crystal & method & remark & std. dev. of the charge-state transition level ε(+1/-1) over sites [eV] & site-to-site variation (standard deviation) of the +1/-1 level, after any energetically favorable hop at each charge [eV] \\
\hline
V_O + 1H defect complex in low-density a-InGaZnO$_4$, ρ = 4.75 g cm⁻³ & hybrid DFT (HSE06) & a learned potential made the glass; not checked against measurements; the RPA puts such levels lower in energy; some of its traps are shallow in r2SCAN, and may ionise in a larger cell & 0.26 & 0.26 \\